{"formula": "Zr₃NbIn₂C₂", "sg": "P3m1", "xc": "LDA", "remark": "doubtful: it includes the strain energy of another functional's geometry", "ΔE_f [eV atom⁻¹]": -0.7}
{"formula": "B6P5Sb", "sg": "Cm", "xc": "PET-OMAD-S (machine-learned potential)", "ΔE_f [eV atom⁻¹]": -0.2}
{"formula": "Sr2FeCuP2", "sg": "P-6m2", "xc": "r2SCAN", "remark": "not the ground state", "ΔE_f [eV atom⁻¹]": -0.8}
{"formula": "Fe7Ni2", "sg": "P-3m1", "xc": "LDA", "ΔE_f [eV atom⁻¹]": 0.1}
{"formula": "CdGa₂S₂Se₂", "sg": "P1", "xc": "r2SCAN+rVV10", "ΔE_f [eV atom⁻¹]": -0.8}
{"formula": "AuCu₂Al", "sg": "P2₁/m", "xc": "PET-OMAD-S (machine-learned potential)", "ΔE_f [eV atom⁻¹]": -0.2}
{"formula": "Hg₃SnZnTe₅", "sg": "R3m", "xc": "PBEsol", "ΔE_f [eV atom⁻¹]": -0.1}
{"formula": "SnPbSSe", "sg": "Pmmn", "xc": "PBEsol", "ΔE_f [eV atom⁻¹]": -0.5}
{"formula": "UPb₂", "sg": "Cmmm", "xc": "PET-OMat-S (machine-learned potential)", "ΔE_f [eV atom⁻¹]": 0.2}
{"formula": "Te₂Se", "sg": "P-3m1", "xc": "HSE06+D3(BJ)", "remark": "doubtful: it includes the strain energy of another functional's geometry", "ΔE_f [eV atom⁻¹]": 0.1}
{"formula": "LaCoGe", "sg": "I4₁md", "xc": "r2SCAN", "ΔE_f [eV atom⁻¹]": -0.5}
{"formula": "In₂ZrSe₃", "sg": "P2₁/m", "xc": "TPSS", "remark": "doubtful: it includes the strain energy of another functional's geometry", "ΔE_f [eV atom⁻¹]": -0.9}
{"formula": "copper aluminum telluride", "sg": "Ama2", "xc": "WC", "remark": "doubtful: it includes the strain energy of another functional's geometry", "ΔE_f [eV atom⁻¹]": -0.3}
{"formula": "HgSnAs", "sg": "C2", "xc": "PBEsol", "ΔE_f [eV atom⁻¹]": 0.1}
{"formula": "Nb₅Cu", "sg": "P4/mmm", "xc": "SevenNet-l3i5 (machine-learned potential)", "ΔE_f [eV atom⁻¹]": 0.0}
{"formula": "Ti₅Mo₄Cu", "sg": "P4/mmm", "xc": "PBEsol", "ΔE_f [eV atom⁻¹]": -0.1}
{"formula": "vanadium monocarbide", "sg": "P6₃/mmc", "case": "starting prototype: wurtzite", "xc": "vdW-DF", "ΔE_f [eV atom⁻¹]": -0.5, "measured": "VC (B1, Fm-3m): formation enthalpy -105.1 kJ/mol, or -0.5446 eV/atom (298 K)"}
{"formula": "Ag₂CuSiTe₄", "sg": "I-42m", "xc": "MS2", "remark": "doubtful: it includes the strain energy of another functional's geometry", "ΔE_f [eV atom⁻¹]": 0.0}
{"formula": "AgCuBi2O2S2", "sg": "P-4m2", "xc": "rev-vdW-DF2", "ΔE_f [eV atom⁻¹]": -0.8}
{"formula": "Zr₄Se₅S₃", "sg": "Pm", "xc": "r2SCAN+D3(BJ)", "ΔE_f [eV atom⁻¹]": -1.7}
{"formula": "InAlAs₂", "sg": "P3m1", "xc": "MACE-MPA-0 (machine-learned potential)", "ΔE_f [eV atom⁻¹]": -0.3}
{"formula": "VSn₄S₁₀", "sg": "P-3m1", "xc": "rev-vdW-DF2", "ΔE_f [eV atom⁻¹]": -0.6}
{"formula": "Hf₃Ti₂Se₇Te₃", "sg": "P3m1", "xc": "HSE06", "remark": "doubtful: it includes the strain energy of another functional's geometry", "ΔE_f [eV atom⁻¹]": -1.3}
{"formula": "InGaAs₂", "sg": "P3m1", "xc": "PBEsol+D3", "remark": "doubtful: it includes the strain energy of another functional's geometry", "ΔE_f [eV atom⁻¹]": -0.2}